Task: estimate the r2SCAN meta-GGA result for tetragonal Ta-Ru compound Ta3Ru2 (space group #123).
Answer: net spin magnetisation including spin-orbit coupling 0.55 μB per formula unit